Na₂Pd(NO₃)₄ [P2₁/c]
functional: r²SCAN with spin–orbit coupling
spin-orbit-induced spin splitting in the valence band: 0.00 meV
valence-band linear Rashba/Dresselhaus spin-splitting coefficient: 0.00 eV Å
conduction-band spin splitting: 0.00 meV
spin-splitting coefficient α_CB: 0.00 eV Å

TcAlGe [I4mm]
functional: r²SCAN with spin–orbit coupling
spin-orbit-induced spin splitting in the valence band: 0.00 meV
valence-band linear Rashba/Dresselhaus spin-splitting coefficient: 0.19 eV Å
conduction-band spin splitting: 70 meV

Tl₂Ag₃(PO₄)₃ [C2/c]
functional: r²SCAN with spin–orbit coupling
spin-orbit-induced spin splitting in the valence band: 0.00 meV
valence-band linear Rashba/Dresselhaus spin-splitting coefficient: 0.00 eV Å
conduction-band spin splitting: 0.00 meV
spin-splitting coefficient α_CB: 0.00 eV Å

CsNaU2O7 [P4/mmm]
functional: r²SCAN with spin–orbit coupling
spin-orbit-induced spin splitting in the valence band: 0.00 meV
valence-band linear Rashba/Dresselhaus spin-splitting coefficient: 0.00 eV Å
conduction-band spin splitting: 0.00 meV
spin-splitting coefficient α_CB: 0.00 eV Å

CsSbF₆ [R3̄m]
functional: r²SCAN with spin–orbit coupling
spin-orbit-induced spin splitting in the valence band: 0.00 meV
valence-band linear Rashba/Dresselhaus spin-splitting coefficient: 0.00 eV Å
conduction-band spin splitting: 0.00 meV
spin-splitting coefficient α_CB: 0.00 eV Å

Cs4RbKAs2 [P-6m2]
functional: r²SCAN with spin–orbit coupling
spin-orbit-induced spin splitting in the valence band: 0.00 meV
valence-band linear Rashba/Dresselhaus spin-splitting coefficient: 0.06 eV Å
conduction-band spin splitting: 0.00 meV

C₁₆H₃₂N₈O₄PtS₄ [P1̄]
functional: r²SCAN with spin–orbit coupling
spin-orbit-induced spin splitting in the valence band: 0.00 meV
valence-band linear Rashba/Dresselhaus spin-splitting coefficient: 0.00 eV Å
conduction-band spin splitting: 0.00 meV
spin-splitting coefficient α_CB: 0.00 eV Å

Pa₂O₂Se₂S [R3̄m]
functional: r²SCAN with spin–orbit coupling
spin-orbit-induced spin splitting in the valence band: 0.00 meV
valence-band linear Rashba/Dresselhaus spin-splitting coefficient: 0.00 eV Å
conduction-band spin splitting: 0.00 meV
spin-splitting coefficient α_CB: 0.00 eV Å